Calculated properties

formula, symmetry, measured, method, remark, energy of formation [eV/atom]
ordered InAs0.5Sb0.5, P3m1, -, DFT (LDA), doubtful: it includes the strain energy of another functional's geometry, -0.1
AgNaCl2, P3m1, -, DFT (r2SCAN), -, -1.4
TiTaS4, P-6m2, -, PET-OMat-S (machine-learned potential), doubtful: it includes the strain energy of another functional's geometry, -1.1
Ge2GaSbTe5, Cm, -, PET-OMat-S (machine-learned potential), -, -0.1
HfWS4, R3m, -, vdW-DF, doubtful: it includes the strain energy of another functional's geometry, -1.1
Pb2BiSbS6, C2/m, -, DFT (LDA), doubtful: it includes the strain energy of another functional's geometry, -0.3
Li3PSeS3, Ama2, -, RPBE, doubtful: it includes the strain energy of another functional's geometry, -0.8
PdPtCs4, R-3m, -, PET-OMat-S (machine-learned potential), -, 0.0
HgPbSe2, P3m1, -, DFT-PBEsol, -, -0.2
Mg2Cd3Se4Te, Cm, -, PET-OMat-S (machine-learned potential), -, -0.8
A15 V3Si, -, formation enthalpy -150.62 kJ/mol (298 K), SevenNet-0 (machine-learned potential), -, -0.5
Ba2ScBiO6, P4/mmm, -, WC, doubtful: it includes the strain energy of another functional's geometry, -2.4
SnCs2GeCl6, Pm, -, DFT (r2SCAN), -, -1.6
NiPt3Al6, P3m1, -, DFT-PBE, doubtful: it includes the strain energy of another functional's geometry, -0.9
ordered Mg0.5Zn0.5O, Cm, -, DFT-PBEsol, -, -2.1
Li2AlBZrO6, R3m, -, MACE-MPA-0 (machine-learned potential), -, -2.6
Sr2BiTaO6, Pmm2, -, MACE-MPA-0 (machine-learned potential), doubtful: it includes the strain energy of another functional's geometry, -2.6
CuSbCl4, P2/m, -, DFT (r2SCAN), doubtful: it includes the strain energy of another functional's geometry, -0.8
PtGdGe, Pnma, -, PBE+U, -, -1.1
LiBiSe3, R-3c, -, DFT-PBEsol, -, -0.2
Hg3Cd3Mg2Se8, P222, -, PET-OMAD-S+D3(BJ) (machine-learned potential), -, -0.5
HgCd2Te3, P3m1, -, PBE+D4, doubtful: it includes the strain energy of another functional's geometry, -0.3
HfZr2N3, Immm, -, optB88-vdW, doubtful: it includes the strain energy of another functional's geometry, -2.0
Nb2CaSrO6, Imm2, -, DFT-PBEsol, -, -2.9
Al2TiYO6, I-42m, -, DFT (r2SCAN), -, -3.3
GeSSe, P3m1, -, DFT-PBEsol, doubtful: it includes the strain energy of another functional's geometry, -0.2
Br2Cl3F3, Cm, -, PBE+D3(BJ), -, -0.6
NbSnSr2O6, Pmm2, -, DFT-PBEsol, -, -2.6
Al3P2As, Imm2, -, DFT (r2SCAN), -, -0.7
PtFe6O8, C2/m, -, PBE+U, -, -1.3
Hg2PBr, R3m, -, DFT-PBE, -, -0.2
Zr3SiO8, P2/m, -, MACE-MPA-0 (machine-learned potential), -, -3.2